Computed values

Sr3Zn2 in Cmmm was studied in DFT-r2SCAN, where its heat of formation equals -0.15 eV per atom.